Formula & System & Method & Remark & Result \\
\hline
R3m InGaZnO4 with 11.1% of the Ga atoms replaced by Se (1.4×10²¹ cm⁻³) & ordered uncharged dopants of point symmetry m, crystal with separate gallium and zinc layers, r2SCAN-optimized lattice of the undoped material, spin-orbit effects ignored & HSE06 on r2SCAN geometries & not checked against measurements; another form is close in energy, and other methods may prefer it & net magnetic moment per dopant 1 μ_B; atom-resolved magnetic moment M(Se) 0.45 μ_B; spin magnetic moment on the atoms coordinating Se 0.26 μ_B \\
cubic ZnS (F-43m) containing 4.0×10²⁰ cm⁻³ substitutional Ga on Zn sites (1.56% site fraction) & neutral dopants arranged periodically, fixed undoped r2SCAN cell, without spin-orbit interaction & TASK on r2SCAN geometries & not checked against measurements & net magnetic moment per dopant 1 μ_B; atom-resolved magnetic moment M(Ga) 0.40 μ_B; spin magnetic moment on the atoms coordinating Ga 0.34 μ_B \\
SiC (polytype 3C, space group F-43m, dopant Cd, Si-site dopant occupancy 3.12%, concentration 1.5×10²¹ cm⁻³) & neutral dopants arranged periodically, fixed undoped r2SCAN cell, without spin-orbit interaction & HSE06 on r2SCAN geometries & not checked against measurements & net magnetic moment per dopant 2 μ_B; atom-resolved magnetic moment M(Cd) 0.19 μ_B; spin magnetic moment on the atoms coordinating Cd 0.70 μ_B \\
diamond (Fd-3m) with 0.781% of the C atoms replaced by Al (1.4×10²¹ cm⁻³) & neutral dopants arranged periodically, fixed undoped r2SCAN cell, without spin-orbit interaction & LAK on r2SCAN geometries & not checked against measurements; its carriers are neither clearly free nor bound & net magnetic moment per dopant 0.84 μ_B; atom-resolved magnetic moment M(Al) 0.08 μ_B; spin magnetic moment on the atoms coordinating Al 0.25 μ_B \\
In2O3 (Ia-3) doped with manganese to 9.5×10²⁰ cm⁻³ (3.12% of the indium sites) & neutral dopants periodically arranged on sites of symmetry 2 with 6-fold oxygen coordination, undoped lattice constants from r2SCAN, SOC omitted & DFT-r2SCAN & not checked against measurements; another form is close in energy, and other methods may prefer it & net magnetic moment per dopant 4 μ_B; atom-resolved magnetic moment M(Mn) 3.78 μ_B; spin magnetic moment on the atoms coordinating Mn 0.01 μ_B \\
GaAs (F-43m) with Hf on 6.25% of the Ga sites (1.4×10²¹ cm⁻³) & periodic array of neutral dopants, at the undoped r2SCAN lattice, no spin-orbit coupling & LAK on r2SCAN geometries & not checked against measurements & net magnetic moment per dopant 1 μ_B; atom-resolved magnetic moment M(Hf) 0.46 μ_B; spin magnetic moment on the atoms coordinating Hf -0.05 μ_B \\
V-doped 2H-WSe2 (P63/mmc, 12.5% of W sites substituted, 2.0×10²¹ cm⁻³) & layered bulk, periodic dopants (q = 0), undoped r2SCAN+rVV10 cell, w/o SOC & TASK on r2SCAN+rVV10 geometries & not checked against measurements & net magnetic moment per dopant 0.82 μ_B; atom-resolved magnetic moment M(V) 0.94 μ_B; spin magnetic moment on the atoms coordinating V -0.22 μ_B \\
Nb-substituted R3m InGaZnO4 (In-site fraction 6.25%, dopant density 7.7×10²⁰ cm⁻³) & Ga, Zn in separate layers, ordered array of neutral dopants, undoped-host r2SCAN cell, site point group 3m, SOC off & LAK on r2SCAN geometries & not checked against measurements; another form is close in energy, and other methods may prefer it & net magnetic moment per dopant 0.97 μ_B; atom-resolved magnetic moment M(Nb) 0.78 μ_B; spin magnetic moment on the atoms coordinating Nb 0.00 μ_B \\